Al2AsSb [R3m, No. 160]
functional: SevenNet-l3i5 (machine-learned potential)
lowest optical phonon frequency at Γ (imaginary shown as negative): 43.56 cm⁻¹

PtSeS [Pm], Pm order with 46% unlike pairs
functional: r²SCAN+D3(BJ)
cell volume per atom: 20 Å^3/atom

C8H2Cl4O4 [C2/m, No. 12], pressurized to 4.5 GPa
functional: HSE06+BSE
binding energy E_bind of the lowest momentum-direct exciton: 1.338 eV
spectral position of the lowest-energy bright exciton: 3.202 eV
refractive index at 589 nm including excitonic effects: 2.025

Mn2CrGeS6 [R3, No. 146]
functional: DFT-HSE06
density of states within about 0.2 eV of the Fermi energy: 0.148 states/eV per atom
spin polarisation near the Fermi level: 48.25 %
largest single-site spin moment (m_max): 3.828 μB